Simulation summary

Crystal & Space group & System & Theory & Average DOS within approximately ±0.4 eV of the Fermi level [states/eV per atom] \\
\hline
ZrRhPdAu & Pmmm & Co substituting for Pd, 1 in 8 & SG4 & 0.145 \\